Simulation summary

With GGA-PBE, we obtain for WPt (space group Pmma) an average volume per atom of 16 Å3/atom.
Calculations on NbSSe (space group P-6m2) (ordered P-6m2 structure with 5% unlike-atom pairs) with GFN1-xTB (tight binding) yield a N(E) within ~0.4 eV of E<sub>F</sub> of 1.033 states/eV per atom and an energy measured from that of the P-6m2 ordering with an unlike-pair fraction of 30% of 20.37 meV per atom.